First-principles data

AlOsO4 (space group P21/c) / DFT-r2SCAN / net magnetization: 0.00 μB/atom
Be6Al2O9 (space group P31m) / DFT-HSE06 / D_calc: 3.30 g cm⁻³